Within r2SCAN, Sr3SiP4 [Pnma] is found to have an effective hole mass parallel to b of 0.29 m_e, an effective mass of holes in the c direction of 1.2 m_e and a hole effective mass along a of 4.2 m_e.
monoclinic Ag2SiTe3 [P2_1/c] was studied in r2SCAN+rVV10, where its hole effective mass mh* at 20° to the [10−1] axis equals 0.32 m_e, its effective hole mass parallel to b equals 1.7 m_e and its hole effective mass mh* at 21° to the [101] axis equals 1.8 m_e.
monoclinic Na2NiPd2O6 [C2/m] was studied in r2SCAN+U, where its hole effective mass at 9° from the a axis equals 5.9 m_e, its hole effective mass at 9° from the normal to the ab plane equals 20 m_e and its effective hole mass parallel to b equals 23 m_e.
monoclinic Rb3H3P2O8 [C2/m] was studied in r2SCAN, where its hole effective mass at 2° from the a axis equals 6.2 m_e, its effective hole mass parallel to b equals 7.3 m_e and its hole effective mass at 2° from the normal to the ab plane equals 7.4 m_e.
Within r2SCAN+rVV10, triclinic Si2C2H3Cl5 [P-1] is found to have an effective hole mass at 18 degrees from the direction perpendicular to the a–c plane of 1.4 m_e, a hole effective mass mh* at 20° from [001] of 6.3 m_e and a hole effective mass at 22° from the a axis of 8.8 m_e.
Within r2SCAN, Bi6IrO12 [R-3] is found to have an in-plane (ab) hole effective mass of 2.4 m_e and an effective mass of holes in the c direction of 2.7 m_e.
Na2CoGeO4 [Pc] was studied in r2SCAN+U, where its hole effective mass mh* at 4° from [001] equals 7.5 m_e, its effective hole mass parallel to b equals 11 m_e and its hole effective mass mh* at 4° from the (100) normal equals 29 m_e.
Within r2SCAN+U, orthorhombic CsNiInF6 [Imma] is found to have a hole effective mass along a of 1.8 m_e.
Within r2SCAN+U, trigonal CePaMoO6 [P-31c] is found to have an in-plane (ab) hole effective mass of 13 m_e and an effective mass of holes in the c direction of 3.9 m_e.
Within r2SCAN, K2NiF4-type Sr2HfO4 is found to have an in-plane (ab) hole effective mass of 2.7 m_e and an effective mass of holes in the c direction of 1.1 m_e.
Within r2SCAN, monoclinic LaAg2O4 [C2/c] is found to have a hole effective mass at 22° from the normal to the ab plane of 9.4 m_e, an effective hole mass parallel to b of 11 m_e and a hole effective mass mh* at 3° to the [10−1] axis of 24 m_e.
rhombohedral Rb3Tl3SrBr8 [R-3m] was studied in r2SCAN+rVV10, where its in-plane (ab) hole effective mass equals 1.6 m_e and its effective mass of holes in the c direction equals 4.5 m_e.